When Lu2AgTl [Fm-3m] (at 1.5 GPa) is calculated with PET-MAD-S 1.6 (machine-learned potential), the lowest optical phonon frequency at Γ (imaginary shown as negative) is 76.39 cm^-1.

When NaSc2NbO6 [P4mm] is calculated with SevenNet-l3i5 (machine-learned potential), the lowest optical phonon frequency at Γ (imaginary shown as negative) is -104.2 cm^-1.

We ran DFT (LDA) on cubic BN (-1.5% uniaxial strain along [111]) and found that its lowest optical phonon frequency at Γ (imaginary shown as negative) is 1080 cm^-1.

When TiSiO4 [F-43m] (at 5 GPa) is calculated with PET-OMat-S (machine-learned potential), the lowest optical phonon frequency at Γ (imaginary shown as negative) is -113.0 cm^-1.